Task: estimate the transition-state theory on RPBE with rev-vdW-DF2's prefactor result for a single F adatom on bare RuAl(110) (remark: the same calculation in r2SCAN+rVV10 missed its lab check on barriers).
Answer: single-path hopping rate in the second most favorable direction at 25 °C 360 s⁻¹, single-path hopping rate in the second most favorable direction at 100 °C 33000 s⁻¹, single-path hopping rate in the second most favorable direction at 250 °C 5.6e+06 s⁻¹ and single-path hopping rate in the second most favorable direction at 400 °C 9.7e+07 s⁻¹

Task: estimate the optB88-vdW//rev-vdW-DF2 result for MoF₆/Si-terminated Mo₃Si(110) with an I precoverage of 5.2 nm⁻² (slab cell with a surface area of 1.35 nm²) (remark: the same calculation in rev-vdW-DF2 missed its lab check on clean surfaces).
Answer: adsorption energy E_ads (negative = bound) -1.88 eV and coverage-induced change in adsorption energy from the clean surface (positive if weaker) 0.34 eV

Q: What does RPBE ΔSCF on r²SCAN+rVV10 geometries give for a Si atom (bonded to H and 3 Cl, and to Ta of the surface) of intact adsorbed SiHCl3 on bare cubic TaN(100), distorted (coverage 0.65 per nm²) (remark: not checked against measurements; the thin slab distorts; the surface is metastable, as it has a lower form; partly dissociated, with a bond stretched by over 18%; the slab is probably too thin, so it may be 0.4 eV off; at best metastable, as a reacted form is lower)?
A: The Si 2p3/2 CLS after adding the surface's pre-adsorption work function (ref. Si bonded to H and 3 Cl in SiHCl₃ gas) is -4.92 eV.

Q: What does r2SCAN give for the nitrogen-nitrogen pair (N_O–N_O) in bixbyite scandium oxide (charge +1, C2 symmetry, atom: the other of the defect's two N, with 1 N and 3 Sc as neighbours)?
A: The on-site force constant along the stiffest axis (all other atoms fixed) is 34.4 eV/Å², the middle eigenvalue of the on-site force-constant matrix with all other atoms held fixed is 12.2 eV/Å² and the minimum principal value of the onsite force-constant tensor Φii (all other atoms clamped) is 4.39 eV/Å².

Q: What does PBEsol on HSE06 geometries give for Al on Ge's site next to Al on Ge's site in rutile GeO2 (P42/mnm) (charge -1, spin 1/2, about Cs symmetry, nucleus: Al with 6 O at 1.84 to 2.01 Å, part of the defect, 2.01 Å from the atom with the most spin) (remark: the isotropic part lacks core polarization)?
A: The isotropic component of the aluminum-27 hyperfine interaction is -10.1 MHz and the ²⁷Al anisotropic hyperfine constant b (A∥ = a + 2b) is 0.38 MHz.

Q: What does HSE06 give for the fluorine-vacancy pair (F_O–V_Zn) in zinc oxide (M_tot = 2 μ_B at q = +1, M_tot = 1 μ_B at q = 0) (remark: such energies were too low in their lab check)?
A: The Eem^vert (e⁻ capture, initial q = +1) is 1.43 eV and the E_opt (vertical), hole photoionization to the valence band from charge +1 is 1.11 eV.

Q: What does r²SCAN+rVV10 give for Si(OEt)4 adsorbed on bare Pd(111) (coverage 0.95 per nm², intact) (remark: this method missed its lab check)?
A: The adsorption energy (negative if bound) is -1.76 eV.

Task: estimate the HSE06 on r²SCAN geometries result for an O atom (bonded to 4 In; 3.15 Å from the defect) at interstitial H (charge -1; as H on metal; nearest metals In at 1.9 Å, In at 2.0 Å, In at 2.6 Å, In at 3.2 Å and In at 3.5 Å) in amorphous In-Zn oxide (In:Zn = 1:1) (remark: such values missed their lab check; a learned potential made the glass; usually not the lowest form at this charge).
Answer: electric quadrupole coupling constant C_Q of the O-17 nucleus -2.09 MHz

Q: What does HSE06 give for Ba on Hf's site next to W on Hf's site in monoclinic HfO2 (P21/c) (charge +1, spin 1/2, about C1 symmetry, nucleus: W with 7 O at 1.79 to 2.25 Å, part of the defect, 4.68 Å from the atom with the most spin) (remark: transition-metal guests' couplings missed their lab check; a lower, rearranged state exists; the isotropic part lacks core polarization; in a test radical the isotropic part was over 25% off the all-electron value)?
A: The ¹⁸³W anisotropic HFCC (A∥ − A_iso)/2 is 0.03 MHz.

Task: estimate the CCSD(T)//ωB97X-D3(BJ) result for e + ZrF₄(CO) → F + ZrF₃(CO)+ + 2e (dissociative ionization, gas phase) (remark: not checked against measurements).
Answer: 0 K thermochemical limit for the reaction 13.67 eV

Q: What does PBEsol on HSE06 geometries give for W on Hf's site next to a vacancy of O in HfZrO4 (Pc) (polar orthorhombic phase, Hf and Zr in alternate (001) planes, charge -1, spin 1/2, on the O site with 1 Hf and 2 Zr at a mean 2.11 Å, about C1 symmetry, nucleus: O with 2 Zr at 2.02 to 2.19 Å and 1 Hf at 2.11 Å, 3.56 Å from the atom with the most spin) (remark: this charge is never the stable one; the ground state is unsure)?
A: The ¹⁷O hyperfine coupling (Axx + Ayy + Azz)/3 is -4.57 MHz, the electron–nuclear dipolar coupling constant T for ¹⁷O (A∥ = A_iso + 2T) is -1.84 MHz, the quadrupolar coupling constant χ of oxygen-17 is 1.22 MHz and the Voronoi spin population of the atom is 0.019 electrons.

Task: estimate the LAK on r²SCAN geometries result for InAlP2 (P-4m2) with Zn on 12.5% of the Al sites (1.4×10²¹ cm⁻³) (ordered alloy, periodic array of neutral dopants, at the undoped r2SCAN lattice, no spin-orbit coupling) (remark: the same calculation in HSE06 missed its lab check).
Answer: hole optical mass 0.715 m_0 and bare plasma energy 1.62 eV

Task: estimate the HSE06 ΔSCF on r²SCAN+rVV10 geometries result for a C atom (in a molecule with no bond to the surface; bonded to O and Ru; one of 3 alike) of intact adsorbed tricarbonyl(1,3-cyclohexadiene)ruthenium on hydroxylated α-Al₂O₃(0001) termination with 15.3 μ-OH/nm² (adsorbate coverage of 0.73 per nm²) (remark: its lab check passed, but had no case like this; less sure, as electrons probably drifted into a level that the hole pulls down).
Answer: C 1s binding energy (referenced to the vacuum level of the adsorbate-free surface, calibrated to one measured line) 292.57 eV

Task: estimate the r2SCAN result for a near-interface Si vacancy at pseudomorphic Ge on Si(001) (2.1 Å from interface 1 into the Si, bonded to 4 Si atoms) (remark: one site in one model; shallow levels aren't counted; the defect moves or rebonds away from this site; a nearby site is lower).
Answer: stable charge state q for EF = EV (Ge) -1 e and equilibrium defect charge for the Fermi level at EC of Ge -2 e

Q: What does HSE06 give for Znᵢ diffusion in gallium arsenide (path: the lowest for long-range travel, charge 0)?
A: The migration barrier Em is 1.32 eV.

Task: estimate the PBE0-D3(BJ) on r²SCAN+rVV10 geometries result for the reaction In-O + HBr → In-Br + H-O of one molecule with one In-O bond in In₂O₃ in non-crystalline form (single 2.24 Å bond chosen for low ETS, 5 O around the attacked In and 4 In around the leaving O, whose other bonds make 97°, 101° and 135° with this one) (remark: a learned potential made the glass).
Answer: calculated electronic gap of the cell at k = 0 before the gas molecule enters 2.91 eV

Q: What does B2GP-PLYP-D3(BJ)//ωB97X-D3(BJ) give for the gas-phase dissociative ionization e⁻ + Co(C2Me2)(CO)2(NO) → Co(CO)2(NO) + MeC≡CMe⁺ + 2 e⁻ (C2Me2: 2-butyne) (remark: not checked against measurements)?
A: The 0 K thermochemical limit for the reaction is 10.50 eV.

Q: What does r²SCAN+rVV10 give for a freestanding (001)-oriented ZrO₂ thin film 6 cation layers thick, cut from the ferroelectric orthorhombic Pca2_1 phase (polar axis ∥ c, per 1×2 cell of 53 Å²: 2 OH⁻ on the positive face, 2 H⁺ on the negative face, 1 Zn-for-Zr substitutions, 1 O vacancy, with Zn in the surface cation layer at the positive end of the polarization) (remark: not checked against measurements; the doped film is only metastable; sensitive to the arrangement of H)?
A: The change in vacuum-level offset upon doping (positive-polarization face minus negative-polarization face) is 0.68 eV.

Task: estimate the r2SCAN result for an O atom (bonded to 1 In and 3 Zn; 2.72 Å from the defect) at interstitial H (charge -1; as H on metal; nearest metals Zn at 1.5 Å, Zn at 1.8 Å, Zn at 1.9 Å, Zn at 2.9 Å and Zn at 3.4 Å) in amorphous InGaZnO_x (In/Ga/Zn molar ratio 2/1/3) (remark: such values missed their lab check; a learned potential made the glass; usually not the lowest form at this charge; includes a lasting rearrangement of the glass; the sign means little, as η is near 1).
Answer: electric quadrupole coupling constant C_Q of the O-17 nucleus -2.10 MHz and quadrupolar asymmetry parameter ηQ 0.91

Q: What does LAK on r²SCAN geometries give for an In atom (bonded to 6 O; 2.71 Å from the defect) at an O vacancy holding two H (charge +2; as one H on metal and a hydroxyl; the missing O was bonded to 4 In; nearest metals In at 2.1 Å, In at 2.5 Å, In at 2.6 Å, In at 3.1 Å and In at 3.7 Å) in amorphous InGaZnO_x (In/Ga/Zn molar ratio 3/1/1) (remark: such values missed their lab check, which had only other elements; a learned potential made the glass; the sign means little, as η is near 1)?
A: The ¹¹⁵In NMR quadrupolar coupling parameter C_Q is 215 MHz.

Q: What does optB88-vdW//rev-vdW-DF2 give for Si(CH₃)₂(N(C(CH₃)(NCH₃))(CH₃)) on Co(0001) (remark: the same calculation in rev-vdW-DF2 missed its lab check)?
A: The formation energy referenced to gas-phase CH₄, NH₃, SiH₄ and H₂ is 2.46 eV.

Q: What does r²SCAN+rVV10 give for the reaction O(surface) + Br2(g) → 2 Br(surface) + 1/2 O2(g) on initially bare bixbyite Y₂O₃(111) surface after replacement of 4.6 O/nm² with Br (2 Br per O replaced) (1.94 nm² slab cell) (remark: not checked against measurements; a rebuilt layer, which a real surface needn't reach)?
A: The average reaction energy from zero to this coverage is -1.18 eV.

Task: estimate the r²SCAN+rVV10 result for one triplet O2 molecule in Y₂Si₂O₇ in non-crystalline form (at one cell's bottleneck, in a ring of 2 Y, 3 Si and 5 O atoms, centred 1.28 Å from the nearest atom of the undisturbed glass, closest contact O to O 2.30 Å, at the transition state) (remark: a learned potential made the glass; bonds of the glass change; the search can miss sites where the gas takes an electron or reacts; the gas is partly an ion, which semilocal DFT favours; a lower path may be missing).
Answer: net charge of the molecule from Bader analysis -0.30 e, ratio of the molecule's spin magnetic moment to its gas-phase value 0.86, molecular bond distance d_mol 1.265 angstrom, max. atomic displ. (host atoms) 1.37 angstrom and ΔE_strain of the amorphous host 1.80 eV

Task: estimate the r²SCAN+rVV10 result for a freestanding (100)-oriented ZrO₂ thin film 6 cation layers thick, cut from the ferroelectric orthorhombic Pca2_1 phase (polar axis ∥ c, uncapped, 1×2 cell, Zr-site Nd doping in the first subsurface cation plane, 2 Nd and 1 O vacancy per 51 Å²) (remark: not checked against measurements).
Answer: mean effective coordination number (ECoN) of Nd 6.0, average length of the bonds formed by neodymium 2.351 angstrom, average q_Bader(Nd) 2.13 e, smallest neodymium–neodymium spacing 3.57 angstrom, minimum distance r_min from Nd to the O vacancy site 2.01 angstrom and mean bond-vector change far from the dopant atoms 0.03 angstrom